## Ni (nickel), substitutional cobalt dopant (Co_Ni), 1 in 27
DFT (PBEsol) results
cell length a: 3.463 angstrom
average distance from the impurity site to the 12 nearest atoms: 2.440 angstrom
ΔV/V (per-atom volumes): 0.004 %